{"formula": "low-density amorphous InGaZnO4 (5.24 g/cm³)", "case": "O atom (of a hydroxyl; neighbours Zn at 2.20 Å (which has 4 O), In at 2.21 Å (5 O), In at 2.26 Å (5 O); H at 0.975 Å; 0.97 Å from the defect) at interstitial H (charge +1; as a hydroxyl; nearest metals Zn at 2.6 Å, In at 2.6 Å, In at 2.7 Å, Zn at 2.9 Å and Zn at 3.1 Å)", "xc": "r²SCAN with half a core hole", "remark": "such values missed their lab check; a learned potential made the glass", "shift of the onset of the O K-edge absorption (relative to the same atom without the defect) [eV]": 2.34, "shift of the centroid of the O K-edge absorption (relative to the same atom without the defect) [eV]": 1.27}